According to PBEsol, Zn₃SnCd₆S₂Te₈ [P1] has a calculated Eg of 0.52 eV.

According to evGW@r²SCAN, BaGe3O4 [P-62c] (+2.4% biaxial strain in the (10-10) plane) has a calculated Eg of 3.86 eV.

According to GW (G0W0 from r²SCAN), Mg₄Nb₂S₉ [P6₃/m] has a calculated Eg of 2.74 eV.

According to PBEsol, Rh4CoNiZn6 [I4/mmm] has a calculated Eg of 0.00 eV.

According to HSEsol, Pb₂Sn₂SeS₃ [I4/mmm] has a calculated Eg of 0.00 eV.

At the r2SCAN level, LiN3 [R-3m] (+3.38% shear strain between [0001] and [1-100]) shows a calculated Eg of 3.87 eV.

At the HISS level, HfZrCo₂Cu₂Zn₂ [P-4m2] shows a calculated Eg of 0.00 eV.

At the r²SCANh level, AsS₃F [Pc] shows a calculated Eg of 2.49 eV.

At the HSEsol level, SrAuGa6 [P4/mmm] shows a calculated Eg of 0.00 eV.

At the PBEsol level, TiSn₃O₈ [Immm] (-2% (001) biaxial strain) shows a calculated Eg of 2.12 eV.

According to rVV10, 2H-tantalum(IV) sulfide [P6₃/mmc] (uniaxial strain ε = +2.4% along [1-100]) has a calculated Eg of 0.00 eV.

According to DD-RSH-CAM, AgPbOBr [P4/nmm] has a calculated Eg of 2.00 eV.

At the PBEsol+SOC level, NiCuSn [I4mm] (8 GPa) shows a calculated Eg of 0.00 eV.

According to GW (G0W0 from r²SCAN), AlTaO4 [Cmcm] has a calculated Eg of 6.14 eV.

According to PBEsol, ZrNi4In [F-43m] has a calculated Eg of 0.00 eV.

At the AM05 level, CoPb [C2/m] shows a calculated Eg of 0.00 eV.

According to HSE06, Cd₂Zn₅S₄Se₃ [R3m] has a calculated Eg of 1.84 eV.

According to HSE06, SrCaPt4Sb4 [P4mm] has a calculated Eg of 0.00 eV.

According to HSE06, SrHgAs [P-6m2] has a calculated Eg of 0.00 eV.

According to PBEsol, BeCd6Se5Te2 [R3m] has a calculated Eg of 0.00 eV.

At the WC level, Sc₂SbPO₆ [R3m] shows a calculated Eg of 3.09 eV.

At the r²SCAN+D3(BJ) level, TeSe [P1] (-1% uniaxial strain along [100]) shows a calculated Eg of 0.63 eV. In the lab, unstrained Se0.5Te0.5 (alloy, P3121) shows an optical gap of 0.75 eV (approximate, nominal composition, optical absorption).

At the TPSSh level, Na₂LaYS₄ [P2/m] shows a calculated Eg of 3.13 eV.

According to r2SCAN, Al₅Cd [Pmma] (in the unit cell of Al₅Zn) has a calculated Eg of 0.00 eV.